Calculated properties

* Ta₅NbC₃ (P31m, trigonal): r²SCAN ρ 13.77 g/cm^3, mean NN distance 2.186 angstrom, a-axis length 5.394 angstrom, lattice constant c 4.948 angstrom, average distance from the Ta site to its 3 nearest neighbors 2.189 angstrom
* In2Fe2SbTe3 (Imm2): PBEsol ρ 7.276 g/cm^3, mean NN distance 2.691 angstrom, a-axis length 5.745 angstrom, lattice parameter b 5.833 angstrom, lattice constant c 11.52 angstrom, average distance from the Fe site to its 6 nearest neighbors 2.812 angstrom
* Ba6MgPbO2 (Fm-3m), +2% biaxial strain in the (001) plane: r²SCAN ρ 5.215 g/cm^3, mean NN distance 2.999 angstrom, smallest first-neighbour distance of barium 2.715 angstrom, distance from barium to the furthest atom in its first coordination sphere 2.823 angstrom, out-of-plane strain normal to (001) -1.896 %
* NiCu (Pm3̄m, cubic): PBEsol ρ 9.396 g/cm^3, mean NN distance 2.412 angstrom, a-axis length 2.785 angstrom, average distance from the Cu site to its 8 nearest neighbors 2.412 angstrom